Computed values

Within N12, Al₃InAsBi₃ [Pmm2, orthorhombic] is found to have a formation enthalpy of 0.13 eV atom⁻¹.
Within SG4, InGa4AlP6 [P3m1] (remark: doubtful: it includes the strain energy of another functional's geometry) is found to have a formation enthalpy of -0.34 eV atom⁻¹.
Within r2SCAN, TiW$_2$ intermetallic [I4/mmm] is found to have a formation enthalpy of -0.03 eV atom⁻¹.
Within r2SCAN, RhAg2Zn4 [I4/mmm] is found to have a formation enthalpy of -0.15 eV atom⁻¹.
Within PBEsol, Zr$_2$TiHfN$_4$ (zirconium titanium hafnium nitride) [I4/mmm] is found to have a formation enthalpy of -1.88 eV atom⁻¹.
Within BEEF-vdW, MoRe$_2$S$_5$Te [Cm] is found to have a formation enthalpy of -0.42 eV atom⁻¹.
Within PBEsol, TiTaC (titanium tantalum carbide) [R3m] is found to have a formation enthalpy of -0.64 eV atom⁻¹.
Within r2SCAN, La3RuSb [Pm-3m] is found to have a formation enthalpy of -0.69 eV atom⁻¹.
Within r2SCAN, ZnGa$_2$Se$_4$ (zinc gallium selenide) [P-42m] is found to have a formation enthalpy of -0.76 eV atom⁻¹.
Within MACE-MPA-0+D3(BJ) (machine-learned potential), LuNbO4 [P2/c] is found to have a formation enthalpy of -3.35 eV atom⁻¹.
Within SCAN+rVV10, beta-V$_2$O$_5$ is found to have a formation enthalpy of -2.54 eV atom⁻¹. In experiments on V2O5 (Pmmn), the formation enthalpy is -370.6 kcal/mol (298.15 K).
PtKO$_6$I [P312] was studied in MACE-MPA-0 (machine-learned potential), where its formation enthalpy equals -0.90 eV atom⁻¹.